Calculations on MgHg2S3 in Imm2 with HISS yield a calculated min. direct gap of 1.921 eV. With hybrid DFT (HSE06), we obtain for LiNbO3-type GeO$_3$Zn a calculated min. direct gap of 3.694 eV.